First-principles data

formula, space group, system, theory, result
Cu₃O₈Ta₂, P1̄, -, r2SCAN meta-GGA, heat of formation -2.0 eV/atom
IrNi₁₁Te₈, Pm, no spin, r2SCAN meta-GGA, heat of formation -0.1 eV/atom
O₂ScTl, R3̄m, -, r2SCAN meta-GGA, heat of formation -2.6 eV/atom
Ag₃Ge₅P₆, I4̄3m, -, r2SCAN meta-GGA, bulk modulus 73 GPa
kagome-staircase Ni₃O₈V₂(111) surface, -, -, r2SCAN meta-GGA, surface energy per unit area 1.1 J m⁻²
TiNiRh2, P42/mmc, "(111) surface, no spin", r2SCAN meta-GGA, work function φ 4.5 eV
VRe5N3, P63mc, -, r2SCAN meta-GGA, theoretical density 16.97 g/cc; E_hull (compound itself excluded from the hull) 7 meV/atom; cohesive energy 6.68 eV/atom; DOS(EF) 0.41 per eV per atom
AuRuTa₂, P4/nmm, -, r2SCAN meta-GGA, G 80 GPa; modulus of elasticity 214 GPa
CuHfInIr₂Sn₂Ta₂(010) surface, Imm2, -, r2SCAN meta-GGA, surface energy per unit area 2.0 J m⁻²
Ba₂Pt₄S₂Sb₅Sc₅, I4̄m2, -, r2SCAN meta-GGA, net spin moment 0.0 μB/atom
Cr₈GaTe₁₆, P3m1, -, r2SCAN+rVV10, theoretical density 6.27 g/cc; E_hull (compound itself excluded from the hull) 51 meV/atom; cohesive energy 3.28 eV/atom; DOS(EF) 0.35 per eV per atom
Zr2Ti2N3, R-3m, -, r2SCAN meta-GGA, mean atomic volume 12 Å³ per atom